rev-vdW-DF2 gives ZrF4 (P21/c, monoclinic) a ΔE(C2/c − this structure) of 0.011 eV/atom and a ΔE(P42/m − this structure) of 0.003 eV/atom.